crystal	symmetry	case	method	result	lab value
In3SbTe3	Cm	-	HSE06 hybrid DFT	calculated smallest valence-to-conduction band separation at the same k-point 0.76 eV	-
ZrMnCo2As2	No. 122	double counting: fixed, bands: r2scan, kelvin: 600	r2SCAN+DMFT at 600 K with a fixed double counting, paramagnetic, with an assumed rate for phonons	ρ(T = 600 K) calculated within DMFT 480 micro-ohm cm; S(600 K) from paramagnetic DMFT -37 μV K⁻¹	-
Sc7Zn2B10	No. 65	-	r2SCAN meta-GGA	theoretical density 4.10 g/cm3; ΔE vs. competing phases 27 meV/atom; E_coh 5.67 eV atom⁻¹; density of states at the Fermi level 0.40 per eV per atom	-
ordered Zr0.25Ti0.75	No. 191	-	r2SCAN meta-GGA	G-modulus 51 GPa; elastic modulus 131 GPa	-
CsLa2Ag3Te5	No. 63	-	r2SCAN+rVV10	G-modulus 18 GPa; elastic modulus 46 GPa	-
hexagonal NbSi2 (10-13)	-	-	DFT (PBEsol)	surface formation energy 2.51 J m⁻²	-
SiC	No. 184	-	r2SCAN meta-GGA	G-modulus 144 GPa; elastic modulus 339 GPa	SiC (4H, P63mc): Young's modulus = 480 GPa (single crystal, 298 K, p-type layer, doubly-clamped beams, resonant beam frequency); SiC (phase not stated): shear modulus = 190 GPa (ceramic)
MgIn3SnP5	No. 1	bands: r2scan, direction: fastest, kelvin: 300, field: 100, length: 50	Monte Carlo on r2SCAN's valleys	electron v_avg from x = 0 to 50 nm under an applied field of 100 kV/cm 3.92 10⁷ cm/s; longitudinal electron mobility (∥ E, Monte Carlo) 2600 cm² V⁻¹ s⁻¹	-
Ca2SnGeTe4	No. 74	-	r2SCAN+rVV10	formation energy -0.99 eV atom⁻¹	-
Al2TiO5	No. 12	-	r2SCAN meta-GGA	net magnetization 0.00 μB/atom	-
Ba6SnNb4O18	No. 166	-	r2SCAN meta-GGA	net magnetization 0.00 μB/atom	-
TiP-type HfP	P63/mmc	-	r2SCAN meta-GGA	theoretical density 9.68 g/cm3; ΔE vs. competing phases -151 meV/atom; E_coh 6.31 eV atom⁻¹; density of states at the Fermi level 0.27 per eV per atom	density = 9.78 g/cm³ (hexagonal, theoretical (X-ray) density)